Calculations on the aluminum indium gallium oxide AlInGa2O6 (space group P-3m1, #164) with SevenNet-l3i5 (machine-learned potential) yield a ΔH_f of -1.97 eV per atom. Calculations on rutile niobium dioxide with r²SCAN yield a volumetric mass density of 5.874 g/cm3, an average nearest-neighbor distance ⟨d_NN⟩ of 2.005 Å, an a of 4.945 Å, a c lattice constant of 2.889 Å and an average Nb-site bond length (6 nearest neighbors) of 2.052 Å. As measured, NbO2 (P42/mnm) has a density of 5.9 g/cm³ (rutile type) and a = 4.82, c = 2.98 Å (C4 (rutile type)). Calculations on the indium gallium aluminum phosphide In3GaAlP5 (space group Imm2, #44) (sheared by +5.4% between the [100] and [010] axes) with AM05 yield a m_h* (harmonic average over directions) of 0.195 m0. Calculations on Cr2SO4F2 (space group C2/c) with PBE+U yield a ΔH_f of -2.20 eV per atom. Calculations on HfPN3 (space group Amm2, #38) with AM05 (remark: without LO-TO splitting) yield a top zone-centre optical mode of 1101 cm⁻¹. With PBE, we obtain for the cadmium copper oxide CdCu5O6 (space group P3m1, #156) (lattice parameters set to MgCu5O6 values) an average nearest-neighbor distance ⟨d_NN⟩ of 1.943 Å and an average Cd-site bond length (4 nearest neighbors) of 2.156 Å. Calculations on the barium tin titanium oxide Ba2SnTiO6 (space group Fm-3m, #225) (under 3 GPa pressure) with PBE yield a cell volume per atom of 13.8 Å^3/atom. Calculations on GeSi3 (space group P3m1) with PBE yield a Voigt–Reuss–Hill shear modulus of 59.03 GPa, an isotropic Young's modulus in the Voigt–Reuss–Hill (VRH) scheme of 142.7 GPa, a C11 of 170.6 GPa, a C12 of 44.08 GPa and a C13 of 28.13 GPa. Calculations on GeSc2SeTe3 (space group Imm2, #44) with PET-OMAD-S (machine-learned potential) yield a cell volume per atom of 26.9 Å^3/atom. With PBEsol, we obtain for the lead zinc sulfide PbZnS2 (space group R-3m, #166) a cell volume per atom of 20.3 Å^3/atom. Calculations on Si2CGe (space group Cm, #8) with GFN1-xTB (tight binding) yield a cell volume per atom of 16.2 Å^3/atom. Calculations on intermetallic MnPt5Ni6 (space group P4/mmm, #123) with PBEsol yield a cell volume per atom of 12.6 Å^3/atom.